DFT results

La2GaSi3 in Pmm2, #25 | r²SCAN | permittivity at 633 nm (ε1): -7.2 | permittivity at 633 nm (ε2): 13
La4IrSn3 in Pmm2, #25 | r²SCAN | states at Fermi level with spin-orbit coupling: 0.82 per eV per atom
C6H16CdN2O11 in C2/c, #15 | r2SCAN+rVV10 | shear modulus: 10.1 GPa | Young's modulus: 26.2 GPa | Poisson ratio: 0.30 | density: 2.18 g/cm³ | hydrostatic bulk modulus: 18.8 GPa | universal anisotropy index: 1.0
Mn19Ge12 in C2, #5 | r²SCAN | magnetisation: 1.26 T | spin polarisation at Fermi level: -4 %
Mn9(PO4)8 in P-1, #2 | r2SCAN+U | electron mass (at 16° from b): 21 m_e | electron mass (at 22° from the normal to the bc plane): 25 m_e
Ruddlesden-Popper K3Cu2F7 | HSE | theoretical least direct gap: 3.53 eV
BaWF5 in C2/c, #15 | r2SCAN+U | elastic constant (C11): 118 GPa | elastic constant (C12): 10.9 GPa | elastic constant (C13): 39.4 GPa | elastic constant (C22): 89.8 GPa | elastic constant (C23): 45.1 GPa | elastic constant (C33): 79.9 GPa
C10H17Cl3CuN4O in P-1, #2 | r2SCAN+rVV10 | net moment: 0.00 μB/atom
C10H26IKN2O6 in P-1 | r2SCAN+rVV10 | elastic constant (C24): -5.8 GPa | elastic constant (C25): -0.8 GPa | elastic constant (C26): -3.7 GPa | elastic constant (C34): -2.1 GPa | elastic constant (C35): -1.0 GPa | elastic constant (C36): -1.5 GPa
ZnFe(O2)F5 in Imma, #74 | HSE | sizes of the largest moments within atomic spheres (Fe): 4.13 μB | sizes of the largest moments within atomic spheres (O): 0.56 μB
Bi2Sn2O7 in Cc | r²SCAN | electron density of states mass: 0.43 m_e | effective density of conduction states at 300 K: 7.1e+18 per cm³ | distance to the next conduction band: 0.36 eV | hole mass: 13 m_e | hole density of states mass: 13 m_e | effective density of valence states at 300 K: 1.2e+21 per cm³
MnCo4Al3 in Pmmm, #47 | r²SCAN | log moment slope with log volume: 1.63 | hydrostatic bulk modulus: 170 GPa
ZrZn3 in P63/mmc, #194 | r²SCAN | shear modulus: 41.0 GPa | Young's modulus: 110 GPa | Poisson ratio: 0.34 | density: 7.45 g/cm³ | hydrostatic bulk modulus: 112 GPa | universal anisotropy index: 0.86
BaSiAs2 in I-42d, #122 | r2SCAN+rVV10 shifted to the HSE06 gap | refractive index at 589 nm (across c): 3.90 | refractive index at 589 nm (along c): 3.44
YMgCrS4 in Imma, #74 | r²SCAN | net moment: 0.00 μB/atom
Ti2MoCo in P4/mmm, #123 | r²SCAN | theoretical band gap: 0.00 eV